TaTe2 (space group No. 187), two-dimensional crystal, 2 layers by OFR2 → work function 4.97 eV
(010) NbTaAsP surface (space group No. 8), 6.7 Å film by r2SCAN → work function 4.76 eV
Ti5In (space group P-62m), (10-10) surface, 17.5 Å film by PBEsol → work function 3.20 eV
TaAsTe (space group Immm), (001) surface, 19.3 Å film by r²SCAN+SOC → work function 4.90 eV
(010) GaNi4Ta surface (space group No. 12), 7.8 Å film by HSE06 → work function 4.60 eV
(10-10) Cu2Si surface (space group No. 189), 4.0 Å film by r2SCAN → work function 4.67 eV
(001) CoLaBC surface (space group No. 129), 7.7 Å film by PBEsol → work function 2.78 eV
(001) Ni5Pd2Pt2 surface (space group No. 12), 11.0 Å film by HSE06 (remark: doubtful) → work function 4.57 eV